DFT results

3C-SiC in F-43m, O on C's site, in its lowest form at each charge by DD-r²SCAN (remark: not checked against measurements) => transition level above valence band (+2/+1) 2.20 eV, pressure coefficient of the transition level's height above the valence band (+2/+1) 4 meV/GPa, pressure coefficient of the transition level's depth below the conduction band (+2/+1) -5 meV/GPa
monoclinic HfO2, pair made of substitutional fluorine on the oxygen site and substitutional titanium on the hafnium site, lowest-energy configuration for each charge state by HSE06 hybrid DFT (remark: its two charges lie on unlike sites or axes; not checked against measurements) => transition level above valence band (+1/0) 3.28 eV, pressure coefficient of the transition level's height above the valence band (+1/0) 19 meV/GPa, pressure coefficient of the transition level's depth below the conduction band (+1/0) -19 meV/GPa
alpha-Ga2O3, substitutional boron on the oxygen site by r²SCAN with HSE06 band edges (remark: a lower state may be missing; the host's gap may be too narrow; the carriers probably lie mostly on the host's atoms) => transition level above valence band (+3/+1) 4.24 eV, transition level below conduction band (+3/+1) 0.40 eV
c-BN, aluminum interstitial by G0W0 from r²SCAN + r²SCAN relaxation energies (remark: a lower state may be missing; the guest may have taken a host atom's site; not converged with the cell's size; the host's gap may be too narrow; not checked against measurements) => transition level above valence band (0/-1) 5.24 eV
InGaZnO4 in P2/m, no. 10, gallium–oxygen divacancy, cation-ordered structure, O site coordinated by 2 Ga + 2 Zn, average distance 2.03 Å, total magnetic moment 1 μB for q = +2 and 2 μB for q = +1, metastable configuration for q = +1 by r2SCAN meta-GGA (remark: one charge is never the lowest (negative U); a lower electronic state was found; one charge would lose its carrier to a band; this method missed its lab check) => transition level above valence band (+2/+1) 1.99 eV, transition level below conduction band (+2/+1) -0.20 eV
ordered Hf0.5Zr0.5O2 in Pc, no. 7, oxygen-site vacancy, on the O sublattice with 2 Hf and 1 Zr neighbours, average bond length 2.11 Å, total magnetization 0 μB for q = +2 and 1 μB for q = +1 by HISS (remark: this method missed its lab check) => transition level above valence band (+2/+1) 4.39 eV, transition level below conduction band (+2/+1) 2.11 eV
AlN, substitutional ruthenium on the aluminum site, net spin moment: 1 μB for charge +2, 0 μB for charge +1 by HISS (remark: this method missed its lab check) => transition level above valence band (+2/+1) 1.07 eV, transition level below conduction band (+2/+1) 5.55 eV
single Cu atom adsorbed on suspended single-layer black phosphorus by rev-vdW-DF2 (remark: such values missed their lab check) => transition level above valence band (+1/0) 0.28 eV, transition level below conduction band (+1/0) 0.50 eV, transition level relative to the vacuum level (+1/0) -4.88 eV, transition level above valence band (0/-1) 1.02 eV, transition level below conduction band (0/-1) -0.24 eV, transition level relative to the vacuum level (0/-1) -4.14 eV
Si, pair made of substitutional aluminum and an iron interstitial, lowest-energy configuration for each charge state by HSE06 hybrid DFT => transition level above valence band (+1/0) 0.18 eV, pressure coefficient of the transition level's height above the valence band (+1/0) -13 meV/GPa, pressure coefficient of the transition level's depth below the conduction band (+1/0) -5 meV/GPa
alpha-Si3N4, gold interstitial by G0W0 from r²SCAN + r²SCAN relaxation energies (remark: a lower state may be missing; spin-orbit coupling matters here, and is left out; less sure for a partly filled d or f shell; the host's gap may be too narrow; not converged with the cell's size; not checked against measurements) => transition level above valence band (+1/0) 3.85 eV, transition level above valence band (0/-1) 4.12 eV
monoclinic ZrO2, tantalum interstitial by r²SCAN with HSE06 band edges (remark: a lower state may be missing; spin-orbit coupling matters here, and is left out; less sure for a partly filled d or f shell; the host's gap may be too narrow) => transition level above valence band (+3/+2) 3.31 eV, transition level below conduction band (+3/+2) 1.90 eV, transition level above valence band (+2/+1) 4.00 eV, transition level below conduction band (+2/+1) 1.21 eV
alpha-Al2O3 in R-3c, P on O's site, net spin 0 μB at charge +5 and 1 μB at charge +4 by r2SCAN meta-GGA (remark: it has rearranged away from the named sites; an unsure charge correction; this method missed its lab check) => transition level above valence band (+5/+4) 1.38 eV, transition level below conduction band (+5/+4) 5.77 eV
free-standing 2H-WSe2 monolayer with Ir at the W site by dielectric-dependent range-separated hybrid r²SCAN (remark: such values missed their lab check) => transition level above valence band (+2/+1) -0.01 eV, transition level below conduction band (+2/+1) 2.59 eV, transition level relative to the vacuum level (+2/+1) -5.78 eV, transition level above valence band (+1/0) 1.03 eV, transition level below conduction band (+1/0) 1.54 eV, transition level relative to the vacuum level (+1/0) -4.73 eV
F adatom defect in free-standing monolayer MoS2 (2H phase) by r²SCAN+rVV10 + spin-orbit coupling (remark: such values missed their lab check) => transition level above valence band (+1/0) 0.56 eV, transition level below conduction band (+1/0) 1.17 eV, transition level relative to the vacuum level (+1/0) -5.57 eV, transition level above valence band (0/-1) 1.14 eV, transition level below conduction band (0/-1) 0.59 eV, transition level relative to the vacuum level (0/-1) -4.99 eV
zinc-blende GaP in F-43m, interstitial Si by HSE06 hybrid DFT (remark: a lower state may be missing; the guest may have taken a host atom's site; a charge may not be stable; this method missed its lab check) => transition level above valence band (0/-1) 1.62 eV, transition level below conduction band (0/-1) 0.64 eV, transition level above valence band (-1/-2) 1.77 eV, transition level below conduction band (-1/-2) 0.49 eV
2H-MoSe2 in P63/mmc, interstitial Al by HSE06 hybrid DFT (remark: a lower state may be missing; this method missed its lab check) => transition level above valence band (+2/+1) 0.38 eV, transition level below conduction band (+2/+1) 1.04 eV